| Crystal | Case | Theory | Remark | Highest stable charge [e] | Lowest stable charge [e] |
|---|---|---|---|---|---|
| AlN | Hf_{Al}–Sc_{Al} center | hybrid DFT (HSE06) | shallow levels aren't counted | 1 | -1 |